Calculated properties

r2SCAN meta-GGA gives TiTa₂NbO₈ (C2/m, monoclinic) a calculated band gap E_g of 0.00 eV.